First-principles data

LDA predicts that a sheet of ZrS2 has a theoretical maximum gap around the Fermi energy of 1.150 eV and a theoretical ε(lowest unoccupied) − ε(highest occupied) of 1.150 eV.